| compound | space group | case | method | remark | result |
|---|---|---|---|---|---|
| MgIrGa | I4mm | - | hybrid DFT (HSE06) | doubtful: differences from other cells or methods may come from unequal k-meshes, smearings or other settings | lowest optical phonon at the zone centre (negative if imaginary) 172.5 cm⁻¹ |
| gamma-P₃N₅ | - | at 16 GPa | DFT-PBEsol | - | lowest optical phonon at the zone centre (negative if imaginary) 278.0 cm⁻¹; mean lattice thermal conductivity at 300 K 113.2 W/(m K); mean lattice thermal conductivity at 300 K with a single isotope of each element 113.5 W/(m K) |
| tetragonal In₂PtSc₃ | P4/mmm | - | DFT-PBEsol | - | lowest optical phonon at the zone centre (negative if imaginary) 59.42 cm⁻¹ |
| inverse spinel In₂MgO₄ | Imma | - | DFT-PBEsol | - | lowest optical phonon at the zone centre (negative if imaginary) 106.1 cm⁻¹; mean lattice thermal conductivity at 300 K 17.39 W/(m K); mean lattice thermal conductivity at 300 K with a single isotope of each element 17.47 W/(m K) |
| tetragonal InLaCa₂N | P4/mmm | - | DFT-PBEsol | - | lowest optical phonon at the zone centre (negative if imaginary) 45.02 cm⁻¹ |
| trigonal AlInScN₃ | P3m1 | at 4 GPa | DFT (r2SCAN) | - | lowest optical phonon at the zone centre (negative if imaginary) 141.2 cm⁻¹; mean lattice thermal conductivity at 300 K 11.33 W/(m K); lattice thermal conductivity across the c axis at 300 K 11.89 W/(m K); lattice thermal conductivity along the c axis at 300 K 10.22 W/(m K); mean lattice thermal conductivity at 300 K with a single isotope of each element 11.34 W/(m K) |
| hexagonal InScS₂ | P6₃/mmc | under biaxial strain of -4.5% in the (0001) plane | N12 | - | lowest optical phonon at the zone centre (negative if imaginary) 23.13 cm⁻¹ |
| trigonal PtZrSe₃Te | P3m1 | - | rVV10 | - | lowest optical phonon at the zone centre (negative if imaginary) 26.66 cm⁻¹ |
| Rb2CdZnSb2 | P-6m2 | - | PET-MAD-S 1.6+D3(BJ) (machine-learned potential) | - | lowest optical phonon at the zone centre (negative if imaginary) 40.28 cm⁻¹ |
| rhombohedral PtKRbH₂ | R3m | - | DFT-PBEsol | - | lowest optical phonon at the zone centre (negative if imaginary) 73.64 cm⁻¹; mean electronic relative permittivity 3.379; long-wavelength refractive index (mean over directions) 1.838; birefringence (extraordinary less ordinary index) -0.085 |
| Sr2AgGa | Amm2 | - | MACE-MPA-0 (machine-learned potential) | doubtful: it relaxed to a cell whose proportions differ from the given one's by over 8% | lowest optical phonon at the zone centre (negative if imaginary) 73.88 cm⁻¹ |
| tetragonal Hg₄BeSe₅ | I4̄ | under biaxial strain of -2% in the (001) plane | DFT-PBEsol | - | lowest optical phonon at the zone centre (negative if imaginary) 26.24 cm⁻¹ |